Calculated properties

Formula	Symmetry	System	Method	Remark	Electron effective mass [electron masses]
trigonal Al₄Se₃S	P3m1	on the lattice of Ga4Se3S	mBJ	-	0.63
orthorhombic PbSnSTe	Amm2	-	MS2	-	0.14
tetragonal GaAl₂F₉	P4/mmm	-	mBJ	-	0.77
tetragonal PbAl₂TiO₆	P4/mmm	at 5 GPa	DFT (PBE)	doubtful	1.16
InAl2PAs2	I-4m2	at 2 GPa	DFT (PBE)	doubtful	0.13
trigonal Y₂NAs	P3m1	-	DFT (PBEsol)	-	0.30
orthorhombic Ge₃Si₃N₈	Imm2	+3% biaxial strain in the (001) plane	DFT (LDA)	-	0.38
monoclinic CdPTe₃	C2/m	+1.2% biaxial strain in the (001) plane	PBE+D3(BJ)	-	0.34